Q: What does PET-OMat-S (machine-learned potential) give for Al substituting for Fe in Hf3FeN (Cmcm) (1 in 6)?
A: The energy of substitution is -0.1 eV.

Q: What does r2SCAN meta-GGA give for a neutral Al-on-P antisite (next to 1 Al and 3 In) in In2Al3P4Sb (Cm) (30-atom cell, from the pure elements)?
A: The defect formation energy is 3.3 eV.